LDA run on CaAl2Se4 (space group I-4) (remark: doubtful: it includes the strain energy of another functional's geometry) finished: formation energy per atom = -1.15 eV/atom
SevenNet-0 (machine-learned potential) run on O3Ti5Zr (space group P31m, no. 157) finished: formation energy per atom = -1.84 eV/atom
HSE06 run on MoTaW2 (space group Imm2, no. 44) finished: formation energy per atom = -0.11 eV/atom
LDA run on InGa2AlO6 (space group P1) (remark: doubtful: it includes the strain energy of another functional's geometry) finished: formation energy per atom = -2.42 eV/atom
LDA run on Cd2Pb2S3Te (space group R3m, no. 160) (remark: doubtful: it includes the strain energy of another functional's geometry) finished: formation energy per atom = -0.40 eV/atom
PBEsol run on Gd2GeMn2Si5 (space group Amm2, no. 38) finished: formation energy per atom = -0.56 eV/atom
PBEsol run on O3PbSn (space group R3, no. 146) finished: formation energy per atom = -1.25 eV/atom
optB88-vdW run on AgGa2In (space group Pmm2, no. 25) (remark: doubtful: it includes the strain energy of another functional's geometry) finished: formation energy per atom = 0.07 eV/atom
HSE06 run on Hf3Pd2Ti (space group P4mm, no. 99) finished: formation energy per atom = -0.55 eV/atom
r2SCAN run on LaLuS2 (space group P4/mmm, no. 123) finished: formation energy per atom = -2.16 eV/atom
PBEsol run on CdHgMn2S3Se (space group Pm, no. 6) (remark: not the ground state) finished: formation energy per atom = -0.39 eV/atom
N12 run on AgAuBi6Sn4 (space group P1, no. 1) (remark: doubtful: it includes the strain energy of another functional's geometry) finished: formation energy per atom = 0.14 eV/atom
PBEsol run on CHf3N3Ta (space group P4/mmm, no. 123) finished: formation energy per atom = -1.56 eV/atom
r2SCAN run on Pd2Si (space group P4/nmm, no. 129) finished: formation energy per atom = -0.63 eV/atom [experimental value: Pd2Si (P-62m): formation enthalpy = -240.2 kJ/mol]
PET-MAD-S 1.6+D3(BJ) (machine-learned potential) run on GaHgI4 (space group P-1, no. 2) finished: formation energy per atom = -0.73 eV/atom
r2SCAN+rVV10 run on HfS4Zr (space group C2/c, no. 15) finished: formation energy per atom = -1.88 eV/atom
r2SCAN run on LaInS2 (space group R-3m) finished: formation energy per atom = -1.65 eV/atom
HSE06 run on CHf2Zn (space group P6_3/mmc, no. 194) finished: formation energy per atom = -0.61 eV/atom
r2SCAN-L run on AsBi3Se6 (space group R3m, no. 160) (remark: doubtful: it includes the strain energy of another functional's geometry) finished: formation energy per atom = -0.32 eV/atom
rSCAN run on Mg4SeTe3 (space group R3m, no. 160) (remark: doubtful: it includes the strain energy of another functional's geometry) finished: formation energy per atom = -1.14 eV/atom
optB86b-vdW run on HfPtZn2 (space group Fm-3m, no. 225) finished: formation energy per atom = -0.47 eV/atom
r2SCAN+rVV10 run on CuS3Si (space group C2/m, no. 12) finished: formation energy per atom = -0.58 eV/atom
HSE06 run on RhSn2 (space group I4/mcm, no. 140) finished: formation energy per atom = -0.52 eV/atom
r2SCAN+rVV10 run on CdMgO4Zn2 (space group I-42m, no. 121) (remark: doubtful: it includes the strain energy of another functional's geometry) finished: formation energy per atom = -1.83 eV/atom
PET-OMAD-S (machine-learned potential) run on CuAgZnGeS4 (space group I-4) finished: formation energy per atom = -0.43 eV/atom
PET-OMAD-S (machine-learned potential) run on AlMo2W (space group Fm-3m, no. 225) finished: formation energy per atom = 0.03 eV/atom
LDA+SOC run on SrPdBr6 (space group R-3) (remark: doubtful: it includes the strain energy of another functional's geometry) finished: formation energy per atom = -1.18 eV/atom
SCAN+rVV10 run on RhTa (space group P2_1/m, no. 11) (remark: doubtful: it includes the strain energy of another functional's geometry) finished: formation energy per atom = -0.54 eV/atom
MACE-MPA-0 (machine-learned potential) run on Zr2ZnIn (space group I4/mmm) finished: formation energy per atom = -0.28 eV/atom
r2SCAN run on Ga4Pt3Y (space group P4/mmm, no. 123) finished: formation energy per atom = -0.86 eV/atom
vdW-DF3-opt2 run on HgI4Pb2 (space group C2/m, no. 12) finished: formation energy per atom = -0.75 eV/atom
RPA@r2SCAN run on Al2N4SnZn (space group Pm, no. 6) (remark: doubtful: it includes the strain energy of another functional's geometry) finished: formation energy per atom = -0.78 eV/atom